silicon carbodiimide nitride (Si2CN4) (space group #41), Ag on the Si site (Ag(Si)), with the pure elements as reservoirs by HSE06 (remark: not checked against measurements) => formation energy in the -3 charge state with the Fermi level at the valence band maximum 17.21 eV